Calculated properties

ScGeTe₃ (R-3) / TASK / theoretical excess of the least direct gap over the band gap in TASK: 0.43 eV
MgZnAlO₂(BO₃) (Pbam) / TASK / theoretical excess of the least direct gap over the band gap in TASK: 0.18 eV
Dy2O2Se (P-3m1) / TASK (remark: 4f levels left out) / theoretical excess of the least direct gap over the band gap in TASK: 0.45 eV
quartz-type boron phosphate (P3₁21) / TASK / theoretical excess of the least direct gap over the band gap in TASK: 0.14 eV
TiTa₂Co₂CuInSn₂ (Imm2) / TASK / theoretical excess of the least direct gap over the band gap in TASK: 0.06 eV
Ba₂SrO(O₂)₂ (I4/mmm) / TASK / theoretical excess of the least direct gap over the band gap in TASK: 0.00 eV
SrAcAlTiO₆ (P4₂/mmc) / TASK / theoretical excess of the least direct gap over the band gap in TASK: 0.00 eV
CaLaMgTaO₆ (Pc) / TASK / theoretical excess of the least direct gap over the band gap in TASK: 0.02 eV
BeAl₂SiO₆ (Cmce) / TASK / theoretical excess of the least direct gap over the band gap in TASK: 0.13 eV
La₂CoScO₆ (P2₁/c) / TASK / theoretical excess of the least direct gap over the band gap in TASK: 0.02 eV
LuCoGeO₅ (Pbam) / TASK / theoretical excess of the least direct gap over the band gap in TASK: 0.00 eV
YCoGeO₅ (Pbam) / TASK / theoretical excess of the least direct gap over the band gap in TASK: 0.00 eV
BaSr₄Te₅ (C2/m) / TASK / theoretical excess of the least direct gap over the band gap in TASK: 0.46 eV
BaBe2WN4 (P31c) / TASK / theoretical excess of the least direct gap over the band gap in TASK: 0.60 eV
ZnSiN2 (P41212) / TASK / theoretical excess of the least direct gap over the band gap in TASK: 0.00 eV
KBaScWO6 (P42/mmc) / TASK / theoretical excess of the least direct gap over the band gap in TASK: 0.00 eV
Ba₃BiO₅ (C2) / TASK / theoretical excess of the least direct gap over the band gap in TASK: 0.80 eV
TiTaN₃ (R-3) / TASK / theoretical excess of the least direct gap over the band gap in TASK: 0.06 eV
CoAlO3 (C2/m) / TASK / theoretical excess of the least direct gap over the band gap in TASK: 0.18 eV
Cu₂InAlSe₂S₂ (P1) / TASK / theoretical excess of the least direct gap over the band gap in TASK: 0.00 eV
LaY₂W₂N₇ (Cmc2₁) / TASK / theoretical excess of the least direct gap over the band gap in TASK: 0.23 eV
Sc2VO4(PO4) (I-4m2) / TASK / theoretical excess of the least direct gap over the band gap in TASK: 0.00 eV
cubic double perovskite strontium aluminum tantalate / TASK / theoretical excess of the least direct gap over the band gap in TASK: 0.00 eV
6H hexagonal perovskite barium germanate / TASK / theoretical excess of the least direct gap over the band gap in TASK: 0.00 eV